First-principles data

Compound, Symmetry, Theory, Remark, Incompressibility [GPa]
IrCdF6, "R-3, no. 148", SevenNet-0 (machine-learned potential), -, 16
HfZr3Co4Pd4In4, P-43m, MACE-MPA-0 (machine-learned potential), -, 131
AlCoNO, "Pmc21, no. 26", MACE-MPA-0 (machine-learned potential), not the ground state, 122
WTi5, "P6/mmm, no. 191", EAM (force field), -, 133